First-principles data

We ran rSCAN on IrSi2 in Fm-3m and found that its density of states within about 0.2 eV of the Fermi energy is 0.327 states/eV per atom and its mean Fermi velocity ⟨v_F⟩ is 8.577 10⁵ m/s.
When ordered Pd2In0.5Ga0.5 in P-6m2 is calculated with LDA, the density of states within about 0.2 eV of the Fermi energy is 0.286 states/eV per atom.
We ran SCAN on V2N in R-3m and found that its density of states within about 0.2 eV of the Fermi energy is 0.720 states/eV per atom and its mean Fermi velocity ⟨v_F⟩ is 3.246 10⁵ m/s.
When CaAl2Si2 in P-3m1 (+3% biaxial (0001) strain at constant perpendicular cell length) is calculated with GGA-PBE, the density of states within about 0.2 eV of the Fermi energy is 0.159 states/eV per atom, the total energy per atom referenced to zero strain is 19.18 meV atom⁻¹ and the ⟨σ_∥⟩ (tension positive) is 4.540 GPa.
When fcc La is calculated with GGA-PBEsol, the density of states within about 0.2 eV of the Fermi energy is 1.855 states/eV per atom, the mean Fermi velocity ⟨v_F⟩ is 4.343 10⁵ m/s and the ΔE vs. HCP is -34.30 meV atom⁻¹.
When orthorhombic PdSn (+2% biaxial (100) strain at constant perpendicular cell length) is calculated with r²SCAN, the density of states within about 0.2 eV of the Fermi energy is 0.253 states/eV per atom and the ⟨σ_∥⟩ (tension positive) is 3.899 GPa.
We ran r²SCAN on LaNbSe4 in P-4m2 and found that its density of states within about 0.2 eV of the Fermi energy is 0.186 states/eV per atom.
When Ag2CdTiO4 in P-3m1 is calculated with GGA-PBEsol, the density of states within about 0.2 eV of the Fermi energy is 0.866 states/eV per atom.
We ran LDA (VWN) on C15 ZrMn2 in Fd-3m and found that its density of states within about 0.2 eV of the Fermi energy is 1.251 states/eV per atom, its DOS spin polarization near E_F is 31.77 % and its largest local magnetic moment (spin contribution) is 0.691 μ_B.
When TiMoCo in Ima2 is calculated with r²SCAN, the density of states within about 0.2 eV of the Fermi energy is 0.991 states/eV per atom.
When B1-MoN in Fm-3m is calculated with GGA-PBEsol, the density of states within about 0.2 eV of the Fermi energy is 0.817 states/eV per atom, the mean Fermi velocity ⟨v_F⟩ is 6.193 10⁵ m/s and the total energy with respect to the NiAs structure type is 393.3 meV atom⁻¹.
We ran LDA on a sheet of Zr2WHfSe8 (remark: doubtful: the average over energy may be far from the value at the Fermi level itself, and can even change the other way) and found that its density of states within about 0.2 eV of the Fermi energy is 0.533 states/eV per atom.
We ran GGA-PBEsol on ordered InP0.5Sb0.5 in R3m (pressurized to 2 GPa) (remark: doubtful) and found that its density of states within about 0.2 eV of the Fermi energy is 0.060 states/eV per atom.
When Sc2TiNbAg4 in Pmm2 is calculated with r²SCAN, the density of states within about 0.2 eV of the Fermi energy is 0.952 states/eV per atom, the DOS spin polarization near E_F is 8.01 % and the largest local magnetic moment (spin contribution) is 1.270 μ_B.
When Ag6O2ClI in P4/mmm (fixed Na6O2ClI cell) is calculated with r²SCAN (remark: doubtful), the density of states within about 0.2 eV of the Fermi energy is 0.047 states/eV per atom.
We ran revPBE on Ir3PdGeSi3 in Pm and found that its density of states within about 0.2 eV of the Fermi energy is 0.236 states/eV per atom.
When TiWC in P3m1 is calculated with rev-vdW-DF2, the density of states within about 0.2 eV of the Fermi energy is 0.323 states/eV per atom and the mean Fermi velocity ⟨v_F⟩ is 2.251 10⁵ m/s.
When LaBiFe2O6 in R32 is calculated with GGA-PBEsol, the density of states within about 0.2 eV of the Fermi energy is 0.544 states/eV per atom, the DOS spin polarization near E_F is -65.18 % and the largest local magnetic moment (spin contribution) is 2.682 μ_B.
We ran RPBE on HfTa3C4 in Pm-3m and found that its density of states within about 0.2 eV of the Fermi energy is 0.291 states/eV per atom.
When WMn2Al in Fm-3m is calculated with PW91, the density of states within about 0.2 eV of the Fermi energy is 0.786 states/eV per atom, the mean Fermi velocity ⟨v_F⟩ is 2.287 10⁵ m/s, the DOS spin polarization near E_F is -66.36 % and the largest local magnetic moment (spin contribution) is 0.538 μ_B.
When D022 VPd3 in I4/mmm ((001) plane strained biaxially by -1.2%) is calculated with revPBE, the density of states within about 0.2 eV of the Fermi energy is 0.785 states/eV per atom, the mean Fermi velocity ⟨v_F⟩ is 3.193 10⁵ m/s, the DOS spin polarization near E_F is 35.14 % and the largest local magnetic moment (spin contribution) is 0.740 μ_B.
We ran GGA-PBEsol on CoNi3Si4 in Pm ((010) plane strained biaxially by +3%) and found that its density of states within about 0.2 eV of the Fermi energy is 0.309 states/eV per atom, its total energy per atom referenced to zero strain is 5.858 meV atom⁻¹ and its ⟨σ_∥⟩ (tension positive) is 3.306 GPa.
We ran LDA on Ni3Cu3In2 in R-3m and found that its density of states within about 0.2 eV of the Fermi energy is 0.537 states/eV per atom.
When PtLiSi in F-43m is calculated with SCAN, the density of states within about 0.2 eV of the Fermi energy is 0.420 states/eV per atom and the mean Fermi velocity ⟨v_F⟩ is 8.617 10⁵ m/s.
We ran GGA-PBE on ordered Hf0.25Ti0.75Si in Pm ((001) plane strained biaxially by -0.5%) and found that its density of states within about 0.2 eV of the Fermi energy is 0.282 states/eV per atom.
We ran GGA-PBE on Na2ScBiSb in P4/nmm ((001) plane strained biaxially by +0.8%) and found that its density of states within about 0.2 eV of the Fermi energy is 0.804 states/eV per atom.
We ran LDA on Sc2ZnSi in P4/mmm (pressurized to 4.5 GPa) and found that its density of states within about 0.2 eV of the Fermi energy is 0.611 states/eV per atom and its mean Fermi velocity ⟨v_F⟩ is 2.873 10⁵ m/s.
When Mo2RhNiAl4 in R-3m (pressurized to 4 GPa) is calculated with GGA-PBE, the density of states within about 0.2 eV of the Fermi energy is 1.084 states/eV per atom.
When Li2PdIn in F-43m is calculated with GGA-PBE, the density of states within about 0.2 eV of the Fermi energy is 0.384 states/eV per atom and the mean Fermi velocity ⟨v_F⟩ is 8.659 10⁵ m/s.
When PbSnTe2 in Pmma ((001) plane strained biaxially by -0.5%) is calculated with WC (remark: doubtful), the density of states within about 0.2 eV of the Fermi energy is 0.102 states/eV per atom.
When CoAl4 in Ccce (fixed PdAl4 cell) is calculated with GGA-PBE, the density of states within about 0.2 eV of the Fermi energy is 0.666 states/eV per atom.
When TaNbCN in P4/mmm ((100) plane strained biaxially by -2.4%) is calculated with BLYP, the density of states within about 0.2 eV of the Fermi energy is 0.436 states/eV per atom, the mean Fermi velocity ⟨v_F⟩ is 7.941 10⁵ m/s, the total energy per atom referenced to zero strain is 22.65 meV atom⁻¹ and the ⟨σ_∥⟩ (tension positive) is -13.13 GPa.